DFT results

Q: What does r²SCAN shifted to the HSE06 gap give for Ag2HgGeS4 [Pc]?
A: The refractive index at 589 nm (nearly perpendicular to the ab plane) is 2.79, the refractive index at 589 nm (along b) is 2.81 and the refractive index at 589 nm (at 6° from a) is 2.91.

Task: estimate the r²SCAN+U shifted to the HSE06 gap result for CaMn(SeO4)2 [I-4m2].
Answer: refractive index at 589 nm (across c) 1.77 and refractive index at 589 nm (along c) 1.86

Q: What does r²SCAN shifted to the HSE06 gap give for Na3Sc3TiS8 [R-3m]?
A: The refractive index at 589 nm (across c) is 3.17 and the refractive index at 589 nm (along c) is 2.48.

Q: What does r²SCAN shifted to the HSE06 gap give for La4Hf3O12 [P-1, #2]?
A: The refractive index at 589 nm (at 49° from b) is 2.02, the refractive index at 589 nm (at 42° from c) is 2.05 and the refractive index at 589 nm (at 47° from b) is 2.06.

Task: estimate the r²SCAN+rVV10 shifted to the HSE06 gap result for thallium(I) oxide [R-3m, #166].
Answer: refractive index at 589 nm (across c) 2.96 and refractive index at 589 nm (along c) 2.95

Q: What does r²SCAN+rVV10 shifted to the HSE06 gap give for Rb3CeDy3Se8 [R-3m, #166]?
A: The refractive index at 589 nm (across c) is 2.64 and the refractive index at 589 nm (along c) is 2.26.

Task: estimate the r²SCAN+rVV10 shifted to the HSE06 gap result for LiAgThSe3 [Cmcm, #63].
Answer: refractive index at 589 nm (along a) 2.96, refractive index at 589 nm (along b) 2.82 and refractive index at 589 nm (along c) 2.88

Q: What does r²SCAN shifted to the HSE06 gap give for KH2PO4 [P-1]?
A: The refractive index at 589 nm (at 27° from a) is 1.49, the refractive index at 589 nm (at 46° from c) is 1.52 and the refractive index at 589 nm (at 44° from c) is 1.55.

Q: What does r²SCAN shifted to the HSE06 gap give for CrAmOS2 [C2/m, #12]?
A: The refractive index at 589 nm (at 8° from a) is 3.21, the refractive index at 589 nm (nearly perpendicular to the ab plane) is 3.45 and the refractive index at 589 nm (along b) is 3.69.

Q: What does r²SCAN+rVV10 shifted to the HSE06 gap give for C8H4B2S6 [P2_1/c, #14]?
A: The refractive index at 589 nm (along b) is 1.82, the refractive index at 589 nm (at 17° from c) is 2.12 and the refractive index at 589 nm (at 16° from a) is 2.58.

Q: What does r²SCAN shifted to the HSE06 gap give for Sm2Hf2O5S2 [I4/mmm]?
A: The refractive index at 589 nm (across c) is 2.26 and the refractive index at 589 nm (along c) is 2.25.

Task: estimate the r²SCAN+rVV10 shifted to the HSE06 gap result for Tl3HoI6 [C2].
Answer: refractive index at 589 nm (at 35° from c) 2.25, refractive index at 589 nm (at 12° from a) 2.35 and refractive index at 589 nm (along b) 2.38

Task: estimate the r²SCAN+rVV10 shifted to the HSE06 gap result for Cu(SO4)2 [C2/m].
Answer: refractive index at 589 nm (at 46° from c) 0.12, refractive index at 589 nm (along b) 1.83 and refractive index at 589 nm (at 40° from a) 4.72

Q: What does r²SCAN+rVV10 shifted to the HSE06 gap give for RbCaRuCl6 [P312, #149]?
A: The refractive index at 589 nm (across c) is 1.80 and the refractive index at 589 nm (along c) is 1.75.

Task: estimate the r²SCAN shifted to the HSE06 gap result for RuSbO4 [I4_1md, #109].
Answer: refractive index at 589 nm (across c) 2.86 and refractive index at 589 nm (along c) 3.07

Q: What does r²SCAN+U shifted to the HSE06 gap give for Fr3TiF6 [Immm]?
A: The refractive index at 589 nm (along a) is 1.59, the refractive index at 589 nm (along b) is 1.59 and the refractive index at 589 nm (along c) is 1.58.

Task: estimate the r²SCAN shifted to the HSE06 gap result for Rb2NaAsO4 [P2_1/m, #11].
Answer: refractive index at 589 nm (along b) 1.62, refractive index at 589 nm (at 18° from a) 1.63 and refractive index at 589 nm (at 16° from c) 1.63

Q: What does r²SCAN shifted to the HSE06 gap give for ZnCr5S8 [I-4m2]?
A: The refractive index at 589 nm (across c) is 3.18 and the refractive index at 589 nm (along c) is 3.41.

Task: estimate the r²SCAN+U shifted to the HSE06 gap result for BaLa3Ti4O12 [P1, #1].
Answer: refractive index at 589 nm (at 3° from c) 1.41, refractive index at 589 nm (at 42° from a) 1.36 and refractive index at 589 nm (at 42° from b) 2.29

Q: What does r²SCAN+rVV10 shifted to the HSE06 gap give for La3CuSiSe7 [P63]?
A: The refractive index at 589 nm (across c) is 2.97 and the refractive index at 589 nm (along c) is 2.85.

Q: What does r²SCAN shifted to the HSE06 gap give for Ba7Ti2Ta4O21 [R-3m, #166]?
A: The refractive index at 589 nm (across c) is 2.19 and the refractive index at 589 nm (along c) is 2.09.

Q: What does r²SCAN+rVV10 shifted to the HSE06 gap give for C18H28CoN14O2S2 [P-1, #2]?
A: The refractive index at 589 nm (at 42° from c) is 1.59, the refractive index at 589 nm (at 53° from a) is 1.64 and the refractive index at 589 nm (at 22° from b) is 1.78.

Task: estimate the r²SCAN+rVV10 shifted to the HSE06 gap result for Na3Sr3BiSb2 [P-62m, #189].
Answer: refractive index at 589 nm (across c) 3.91 and refractive index at 589 nm (along c) 3.72

Task: estimate the r²SCAN+U shifted to the HSE06 gap result for CsMnHP3O10 [C2, #5].
Answer: refractive index at 589 nm (nearly perpendicular to the ab plane) 1.55, refractive index at 589 nm (along b) 1.65 and refractive index at 589 nm (at 6° from a) 1.67

Task: estimate the r²SCAN+rVV10 shifted to the HSE06 gap result for RbBeSnCl5 [C2/c, #15].
Answer: refractive index at 589 nm (at 38° from a) 1.87, refractive index at 589 nm (along b) 1.89 and refractive index at 589 nm (at 12° from c) 1.91

Q: What does r²SCAN+U shifted to the HSE06 gap give for CuCrF6 [R-3, #148]?
A: The refractive index at 589 nm (across c) is 2.30 and the refractive index at 589 nm (along c) is 2.51.

Q: What does r²SCAN+rVV10 shifted to the HSE06 gap give for Rb2DyAcSe4 [P2/m, #10]?
A: The refractive index at 589 nm (perpendicular to the ab plane) is 2.25, the refractive index at 589 nm (along b) is 2.38 and the refractive index at 589 nm (along a) is 2.40.

Task: estimate the r²SCAN shifted to the HSE06 gap result for Bi2CdTcO6 [R3, #146].
Answer: refractive index at 589 nm (across c) 2.64 and refractive index at 589 nm (along c) 2.53

Q: What does r²SCAN+rVV10 shifted to the HSE06 gap give for Ca3SbP [C2/m, #12]?
A: The refractive index at 589 nm (at 9° from a) is 3.53, the refractive index at 589 nm (nearly perpendicular to the ab plane) is 3.60 and the refractive index at 589 nm (along b) is 3.78.

Task: estimate the r²SCAN+rVV10 shifted to the HSE06 gap result for C27H26O5S [P1].
Answer: refractive index at 589 nm (at 27° from a) 1.70, refractive index at 589 nm (at 20° from b) 1.79 and refractive index at 589 nm (at 43° from c) 1.85

Task: estimate the r²SCAN shifted to the HSE06 gap result for NbVCo2Ge2 [Pm, #6].
Answer: refractive index at 589 nm (nearly perpendicular to the ab plane) 5.93, refractive index at 589 nm (at 6° from a) 6.05 and refractive index at 589 nm (along b) 6.07

Task: estimate the r²SCAN+rVV10 shifted to the HSE06 gap result for Cs2CuICl6 [I4/mmm].
Answer: refractive index at 589 nm (across c) 0.15 and refractive index at 589 nm (along c) 2.41